DFT results

Formula & Space group & Theory & Shear modulus [GPa] & E [GPa] \\
\hline
HfWMoC$_{2}$N$_{2}$H$_{2}$ & No. 156 & r2SCAN+rVV10 & 100 & 242 \\
Pb2MgSe3 & P-3m1 & r2SCAN+rVV10 & 30 & 77 \\
NaCa$_{2}$CoN$_{3}$ & No. 63 & DFT-r2SCAN & 38 & 98 \\
trivanadium heptaoxide & No. 14 & r2SCAN+D4 & 13 & 32 \\